Simulation summary

Formula, System, Method, Remark, Intrinsic-atomic-orbital (IAO) charge of C (ground state) [e]
SiO2 on the polar faces of 4H-SiC, "C atom (bonded to 1 F at 1.33 Å and 3 Si at 1.99 to 2.03 Å; bonded to the added F; 0.4 Å into the amorphous SiO2 from the interface at the Si face (0001) of 4H-SiC) at a C dangling bond (backed by three Si, a C adatom over a second-layer C) with added F (charge 0; 1.1 Å into the amorphous SiO2 from the interface at the Si face (0001) of 4H-SiC) in a stack", hybrid DFT (HSE06), one small model of the interface, -0.30